Calculated properties

Task: estimate the HSE03 result for orthorhombic PdNi$_{2}$AgCu$_{2}$ (Cmmm).
Answer: net magnetization 0.3 μB per atom